Q: What does r2SCAN give for Gd4VO4Se4 (space group C2/m)?
A: The mean electron mass is 14.00 m_e.